Simulation summary

[AM05] Nb₃TaC₂N₂ (C2/m, monoclinic), biaxially strained by +1.5% in the (100) plane: calculated band gap Eg = 0.00 eV